DFT results

Within hybrid DFT (HSE06), V(O) in m-zirconium dioxide (charge +1, spin 1/2, on the O site with 3 Zr at a mean 2.09 Å, about C1 symmetry, nucleus: Zr with 6 O at 2.04 to 2.26 Å, 3.47 Å from the atom with the most spin) (remark: hardly checked against measurements for such a metal; the orbital term is left out, and may be large; the isotropic part lacks core polarization) is found to have a ⁹¹Zr dipolar hyperfine term T (A∥ = a_iso + 2T) of -10.3 MHz. Within PBEsol on HSE06 geometries, Al on Hf's site next to a vacancy of O in HfZrO4 in Pc (polar orthorhombic phase, Hf and Zr in alternate (001) planes, charge +2, spin 1/2, on the O site with 2 Hf and 2 Zr at a mean 2.19 Å, about C1 symmetry, nucleus: Zr with 6 O at 2.01 to 2.23 Å, 3.22 Å from the atom with the most spin) (remark: the isotropic part lacks core polarization) is found to have a ⁹¹Zr dipolar hyperfine term T (A∥ = a_iso + 2T) of 0.16 MHz.